Computed values

Within HSE, Re3Ta2W2 [Cm, no. 8] is found to have a formation energy from the elements of -0.2 eV/atom.

A neutral Nb vacancy in NbWMo6 [P4/mmm] (32-atom cell) was studied in r²SCAN, where its electronic DOS in a window of about ±0.4 eV centered on the Fermi energy equals 0.575 states/eV per atom.

Within r²SCAN, AuCuInSn3 [P3m1, no. 156] is found to have a lattice parameter a of 4.391 Å and a unit-cell parameter c of 16.82 Å.

Substitutional Cr on the Y site (CrY) in rock salt yttrium nitride (1-in-16 replacement) was studied in GGA-PBEsol, where its lattice parameter a equals 4.814 Å, its average distance from the impurity site to the 6 nearest atoms equals 2.316 Å and its volume change per atom equals -2.590 %.

Within EV93, substitutional Hg on the In site (HgIn) in a sheet of InSbSe3 (1-in-4 replacement) (remark: doubtful) is found to have a WF of 5.0 eV.

A (0001)-oriented surface of europium [P63/mmc, no. 194] (t_film = 12.2 Å) was studied in GGA-PBEsol, where its net spin moment equals 7.5 Bohr magnetons per atom.

Within MS0, Se substituting for N (site 2 of 2) in AuAgC4N4 [P2/c] (1 in 16) is found to have a total spin magnetic moment of the cell of 1.002 Bohr magnetons and a highest spin moment of any atom of 0.239 Bohr magnetons.

Within HSE06+D3(BJ), MoReS3Te [Pm, no. 6] is found to have an electronic DOS in a window of about ±0.2 eV centered on the Fermi energy of 0.455 states/eV per atom.

Substitutional Pb on the As site (PbAs) in a sheet of AsSnTe3 (1-in-7 replacement) was studied in r2SCAN+SOC (remark: doubtful: the cells may differ in a second way, such as a distortion that only some of them made, so their differences needn't come from the stated change), where its WF equals 5.0 eV.

Within r2SCAN+D3(BJ)-ATM, CsAuO [I4/mmm] is found to have a formation energy from the elements of -1.0 eV/atom.

Within GGA-PBEsol, a neutral Ag vacancy (site 3 of 3) in Sc6Ag5Bi [Immm] (24-atom cell, from the pure elements) (remark: doubtful: it relaxed to a cell whose proportions differ from the given one's by over 8%) is found to have a defect formation enthalpy ΔHf of 1.4 eV.

Within SevenNet-l3i5 (machine-learned potential), a (100)-oriented surface of As2HfMn4 [P42/mnm, no. 136] (t_film = 10.4 Å) is found to have a surface energy γ of 1.4 J/m^2.

Within PET-OMAD-S (machine-learned potential), a (100)-oriented surface of Nb3Si2 [P4/mbm, no. 127] (t_film = 10.1 Å) is found to have a surface energy γ of 2.6 J/m^2.

The (11-20) surface of CoAg3Cu2 [P3m1] (4.1 Å film) was studied in r²SCAN, where its WF equals 4.3 eV.

Within r2SCAN+rVV10, PdZn5 [Amm2, no. 38] is found to have an electronic DOS in a window of about ±0.4 eV centered on the Fermi energy of 0.244 states/eV per atom.

The (010) surface of MgZnS2 [Pnma] (9.1 Å film) was studied in GGA-PBEsol, where its calculated direct band gap equals 2.364 eV.